1. cesium cadmium thallium chloride (CsCdTlCl6) in No. 149: r2SCAN+D3(BJ)-ATM formation energy -1.4 eV per atom
2. intermetallic Ti10PdPt in No. 12: r2SCAN-L (remark: doubtful: it includes the strain energy of another functional's geometry) formation energy -0.2 eV per atom
3. FePtNi2 in Pm: r2SCAN+rVV10 (remark: doubtful: it includes the strain energy of another functional's geometry) formation energy -0.2 eV per atom
4. silver gold vanadium selenide (Ag2AuVSe4) in No. 111: DFT-r2SCAN formation energy -0.4 eV per atom
5. hafnium tungsten titanium oxide (HfW2TiO8) in No. 35: BLYP (remark: doubtful: it includes the strain energy of another functional's geometry) formation energy -2.7 eV per atom
6. Sr6AsP2At3 in C2/m: LAK formation energy -1.6 eV per atom
7. intermetallic Y4Ru4Ga in No. 12: DFT-r2SCAN formation energy -0.4 eV per atom
8. intermetallic Ta3V3Co10 in No. 44: DFT-PBEsol formation energy -0.2 eV per atom
9. 1T-PdSe2: rVV10 formation energy -0.3 eV per atom
10. intermetallic LiCuAg3Zn4 in No. 44: DFT-HSE06 formation energy -0.1 eV per atom
11. La3PdZn in C2/m: SevenNet-l3i5 (machine-learned potential) formation energy -0.4 eV per atom
12. intermetallic Ba3Sr in No. 187: DFT-PBEsol formation energy 0.0 eV per atom
13. BaCa3Co2Na2N2 in Fmmm: DFT-HSE06 formation energy 0.0 eV per atom
14. RuCo3 in P-3m1: DFT-r2SCAN formation energy 0.1 eV per atom
15. CuK2Rb3AsP in No. 160: GAM formation energy -0.1 eV per atom
16. K4MgCdSn2 in P-6m2: DFT-r2SCAN formation energy -0.2 eV per atom
17. indium aluminum nitride (InAl4N5) in No. 82: DFT-r2SCAN formation energy -1.3 eV per atom
18. ScAsS in No. 129: SCAN+rVV10 (remark: doubtful: it includes the strain energy of another functional's geometry) formation energy -1.6 eV per atom
19. CoNiAl in I41md: SCAN (remark: doubtful: it includes the strain energy of another functional's geometry) formation energy -0.4 eV per atom
20. calcium iridium boride (Ca3Ir2B) in No. 15: MACE-MPA-0 (machine-learned potential) formation energy -0.4 eV per atom
21. scandium telluride (Sc5Te3) in No. 193: DFT-PBEsol formation energy -0.9 eV per atom
22. m-ZrLi2O3: DFT-PBEsol formation energy -2.8 eV per atom; vs expt.: formation enthalpy = -1760.2 kJ/mol (298.15 K)
23. Cd2Ag4Si2SeSTe6 in No. 1: DFT-PBEsol formation energy -0.2 eV per atom
24. titanium vanadium germanide (TiVGe) in No. 129: DFT-PBEsol formation energy -0.6 eV per atom
25. intermetallic Sr2AuBi in No. 225: r2SCAN+SOC (remark: doubtful: it includes the strain energy of another functional's geometry) formation energy -1.0 eV per atom
26. intermetallic CrRuIrGa in No. 216: OFR2 (remark: not the ground state; doubtful: it includes the strain energy of another functional's geometry) formation energy -0.3 eV per atom
27. Ti3Pd4In2 in P-3m1: DFT-HSE06 (remark: doubtful: it includes the strain energy of another functional's geometry) formation energy -0.7 eV per atom
28. Sb4S3Te3 in No. 10, two-dimensional crystal, 1-layer slab: r2SCAN+D3(BJ) formation energy -0.1 eV per atom
29. intermetallic Sc2HfRu3 in No. 123: DFT-r2SCAN formation energy -0.7 eV per atom
30. tin cadmium mercury selenide (SnCd2HgSe4) in No. 82: SCAN (remark: doubtful: it includes the strain energy of another functional's geometry) formation energy -0.4 eV per atom
31. scandium aluminum indium telluride (Sc2Al3InTe8) in No. 12: BEEF-vdW (remark: doubtful: it includes the strain energy of another functional's geometry) formation energy -0.6 eV per atom
32. Ca2Cs4Cl4IBr3 in No. 38: DFT-r2SCAN formation energy -2.4 eV per atom